Calculated properties

Compound  Space group  System  Theory  Calculated band gap [eV]
Ge3 S1 Se2  C2/c, monoclinic  -  HSE06  0.00
InTaO4  Cmmm  +4.5% biaxial strain in the (001) plane, other dimensions held  DD-RSH-CAM  4.66